Computed values

## B2C6Cu3V7 (P6/mmm)
DFT (PBE) results
volume: 9.0 Å³ per atom